At the LAK on r2SCAN geometries level, an O atom (bonded to 2 In and 1 Ga; 3.10 Å from the defect) at an O vacancy (charge +2; the missing O was bonded to 3 Ga; nearest metals Ga at 2.0 Å, Ga at 2.2 Å, Ga at 2.3 Å, Ga at 3.2 Å and In at 3.5 Å) in amorphous In-Ga mixed oxide with a molar In-to-Ga ratio of 1:1 (remark: such values missed their lab check; a learned potential made the glass) shows a quadrupole coupling C_Q of ¹⁷O of 6.04 MHz.

At the DFT (r2SCAN) level, an O atom (bonded to 1 In, 1 Ga and 1 Zn; 3.79 Å from the defect) at an O vacancy holding one H (charge -1; as H on metal; the missing O was bonded to 2 In, 1 Ga and 1 Zn; nearest metals In at 1.7 Å, Ga at 2.0 Å, In at 2.4 Å, Zn at 2.7 Å and Zn at 3.4 Å) in low-density non-crystalline InGaZnO4 (mass density 4.75 g/cm³) (remark: such values missed their lab check; a learned potential made the glass; it may ionize in a larger cell; metals trap two of the electrons, and in HSE06 such forms are almost never as stable as charge +1) shows a quadrupole coupling C_Q of ¹⁷O of 4.74 MHz and a field-gradient asymmetry η of 0.87.

At the DFT (r2SCAN) level, an O atom (bonded to 3 In and 1 Ga; 2.35 Å from the defect) at an O vacancy holding two H (charge +2; as one H on metal and a hydroxyl; the missing O was bonded to 1 In and 2 Ga; nearest metals Ga at 2.0 Å, Ga at 2.1 Å, In at 2.4 Å, In at 3.0 Å and Ga at 3.7 Å) in amorphous In-Ga mixed oxide with a molar In-to-Ga ratio of 2:1 (remark: such values missed their lab check; a learned potential made the glass) shows a quadrupole coupling C_Q of ¹⁷O of 3.48 MHz and a field-gradient asymmetry η of 0.82.

According to LAK on r2SCAN geometries, an O atom (bonded to 1 In, 1 Ga and 1 Zn; 3.26 Å from the defect) at an O vacancy holding two H (charge 0; as two H on metals; the missing O was bonded to 2 Ga and 2 Zn; nearest metals Zn at 1.9 Å, Ga at 2.0 Å, Ga at 2.1 Å, Zn at 2.4 Å and Zn at 3.4 Å) in amorphous In-Ga-Zn oxide (In:Ga:Zn = 1:3:2) (remark: such values missed their lab check; a learned potential made the glass) has a quadrupole coupling C_Q of ¹⁷O of 6.21 MHz.

At the LAK on r2SCAN geometries level, an O atom (bonded to 2 In, 1 Ga and 1 Zn; 2.64 Å from the defect) at an O vacancy with one H 2.9 Å away (charge -1; as H on metal; the missing O was bonded to 2 In, 1 Ga and 1 Zn; the metals nearest to the vacant site are In at 1.4 Å, Ga at 1.7 Å, In at 2.5 Å, Zn at 2.5 Å and In at 3.6 Å) in non-crystalline In–Ga–Zn oxide with [In]:[Ga]:[Zn] = 3:1:1 (remark: such values missed their lab check; a learned potential made the glass; metals trap two of the electrons, and in HSE06 such forms are almost never as stable as charge +1) shows a quadrupole coupling C_Q of ¹⁷O of -2.83 MHz.

According to HSE06 on r2SCAN geometries, an O atom (bonded to 3 In; 3.30 Å from the defect) at an O vacancy (charge 0; the missing O was bonded to 4 In; nearest metals In at 1.9 Å, In at 2.0 Å, In at 2.4 Å, In at 2.5 Å and In at 3.6 Å) in glassy In2O3 (remark: such values missed their lab check; a learned potential made the glass; it may ionize in a larger cell) has a quadrupole coupling C_Q of ¹⁷O of 6.14 MHz.

At the DFT (r2SCAN) level, an O atom (bonded to 1 Ga and 3 Zn at 1.87 to 2.15 Å) (the higher in coupling of 2 such) in amorphous Ga-Zn oxide (Ga:Zn = 1:2) (defect-free, quenched sample 5) (remark: such values missed their lab check; a learned potential made the glass) shows a quadrupole coupling C_Q of ¹⁷O of 2.27 MHz and a field-gradient asymmetry η of 0.60.

At the HSE06 on r2SCAN geometries level, an O atom (bonded to 4 In at 2.15 to 2.30 Å) in amorphous In-Zn mixed oxide with a molar In-to-Zn ratio of 2:1 (quenched, defect-free, sample ID 8) (remark: such values missed their lab check; a learned potential made the glass; the sign means little, as η is near 1) shows a quadrupole coupling C_Q of ¹⁷O of -2.32 MHz.

According to LAK on r2SCAN geometries, an O atom (bonded to 1 In, 1 Ga and 1 Zn; 3.28 Å from the defect) at an O vacancy with one H 3.9 Å away (charge -1; as H on metal; the missing O was bonded to 1 In, 2 Ga and 1 Zn; the metals nearest to the vacant site are Ga at 1.8 Å, In at 2.0 Å, In at 2.2 Å, Zn at 2.5 Å and In at 3.2 Å) in non-crystalline In–Ga–Zn oxide with [In]:[Ga]:[Zn] = 1:2:1 (remark: such values missed their lab check; a learned potential made the glass; the structure isn't a minimum in HSE06; metals trap two of the electrons, and in HSE06 such forms are almost never as stable as charge +1) has a quadrupole coupling C_Q of ¹⁷O of 4.64 MHz.

According to HSE06 on r2SCAN geometries, an O atom (bonded to 1 In and 3 Zn; 3.33 Å from the defect) at an O vacancy holding two H (charge 0; as two H on metals; the missing O was bonded to 4 Zn; nearest metals Zn at 1.9 Å, Zn at 1.9 Å, Zn at 2.3 Å, Zn at 2.4 Å and Zn at 3.1 Å) in amorphous In-Zn mixed oxide with a molar In-to-Zn ratio of 1:5 (remark: such values missed their lab check; a learned potential made the glass) has a quadrupole coupling C_Q of ¹⁷O of 1.64 MHz.

At the HSE06 on r2SCAN geometries level, an O atom (bonded to 2 Ga and 1 Zn at 1.81 to 1.94 Å) (the lower in coupling of 2 such) in non-crystalline In–Ga–Zn oxide with [In]:[Ga]:[Zn] = 1:4:1 (quenched, defect-free, sample ID 4) (remark: such values missed their lab check; a learned potential made the glass) shows a quadrupole coupling C_Q of ¹⁷O of 5.07 MHz.

According to HSE06 on r2SCAN geometries, an O atom (bonded to 3 Ga; 2.50 Å from the defect) at interstitial H (charge +1; as a hydroxyl; nearest metals Ga at 2.4 Å, Ga at 2.4 Å, Ga at 2.4 Å, Ga at 2.5 Å and Ga at 2.9 Å) in amorphous Ga-Zn oxide (Ga:Zn = 5:1) (remark: such values missed their lab check; a learned potential made the glass) has a quadrupole coupling C_Q of ¹⁷O of 6.44 MHz.